{"compound": "Ni₇GaAs₂", "space_group": "I4/mmm, no. 139", "system": "Si_As, site fraction 1/10", "method": "DFT-PBEsol", "N(E) within ~0.4 eV of E_F [states/eV per atom]": 0.578}
{"compound": "21R-SiC", "space_group": "R3m", "system": "Bi substituting for Si (site 2 of 7), 4.76% Bi", "method": "DFT-r2SCAN", "lattice parameter along the a axis [Å]": 3.115, "length of lattice vector c [Å]": 53.41, "mean dopant–neighbour distance over the 4 closest atoms [Å]": 2.215, "lattice volume change on a per-atom basis [%]": 3.413}
{"compound": "Mg₁₄GaSn", "space_group": "P6̄m2, no. 187", "system": "Ga_Mg⁰ (next to 2 Ga and 10 Mg), 32 atoms per supercell, pure elements as reference", "method": "DFT-PBEsol", "energy of formation [eV]": -0.19}
{"compound": "SrSnO₃ (strontium stannate)", "space_group": "Cmcm, no. 63", "system": "Bi_Sn, site fraction 1/6", "method": "DFT-HSE06", "remark": "doubtful: it includes the strain energy of another functional's geometry", "substitution energy E_sub [eV]": 3.09}
{"compound": "Hf₆PtSe₂", "space_group": "P6̄2m, no. 189", "method": "DFT-r2SCAN", "formation enthalpy [eV per atom]": -0.75}
{"compound": "rhombohedral antimony", "space_group": "R3̄m, no. 166", "system": "Nb_Sb, site fraction 1/54", "method": "DFT-r2SCAN", "N(E) within ~0.4 eV of E_F [states/eV per atom]": 0.260}
{"compound": "La₂MnIr₃Si₄", "space_group": "C222, no. 21", "system": "Ge_Si (site 3 of 3), site fraction 1/12", "method": "DFT-r2SCAN", "remark": "doubtful: it includes the strain energy of another functional's geometry", "substitution energy E_sub [eV]": 0.26}
{"compound": "Zr8Al4CN3", "space_group": "P-3m1", "method": "SG4", "N(E) within ~0.4 eV of E_F [states/eV per atom]": 0.380}
{"compound": "IrNiAg₅", "space_group": "Cm, no. 8", "method": "MACE-MPA-0 (machine-learned potential)", "formation enthalpy [eV per atom]": 0.28}
{"compound": "HfSn₂Se₆", "space_group": "P3̄m1, no. 164", "system": "Se_Sn⁰, 36 atoms per supercell, pure elements as reference", "method": "rVV10", "energy of formation [eV]": 1.41}
{"compound": "BaSc₂Se₄O₁₂", "space_group": "P1̄, no. 2", "system": "Scᵢ⁰, calculated in a cell of 38 atoms", "method": "DFT-r2SCAN", "total magnetic moment per cell [Bohr magnetons]": 1, "largest local spin magnetic moment μ_spin [Bohr magnetons]": 0.170}
{"compound": "YScGe₂", "space_group": "Pmc2₁, no. 26", "system": "(110)-oriented surface, 9.4 Å thin film", "method": "DFT-HSE06", "N(E) within ~0.2 eV of E_F [states/eV per atom]": 0.304}
{"compound": "RaGaAs", "space_group": "P3m1, no. 156", "system": "(112̄0)-oriented surface, 10.9 Å thin film", "method": "HISS", "remark": "doubtful: it includes the strain energy of another functional's geometry", "surface formation energy [J/m²]": 0.38}
{"compound": "Zr₂GaSb₃", "space_group": "P4̄m2, no. 115", "system": "Sn_Ga, site fraction 1/4", "method": "DFT-r2SCAN", "lattice parameter along the a axis [Å]": 3.961, "length of lattice vector c [Å]": 8.781, "mean dopant–neighbour distance over the 8 closest atoms [Å]": 2.968, "lattice volume change on a per-atom basis [%]": 1.626}
{"compound": "Ta4RhCo", "space_group": "P4/mcc", "system": "(101) surface, 7.8 Å film", "method": "DFT-HSE06", "work function Φ [eV]": 4.29}
{"compound": "Y4CoNi2Ga", "space_group": "Pmm2", "method": "DFT-PBEsol", "density ρ [g/cm^3]": 6.207, "mean nearest-neighbour (NN) spacing [Å]": 2.663, "lattice parameter along the a axis [Å]": 3.757, "unit-cell edge length b [Å]": 4.142, "length of lattice vector c [Å]": 10.35, "mean separation ⟨d⟩ between cobalt and its 2 closest neighbors [Å]": 2.456}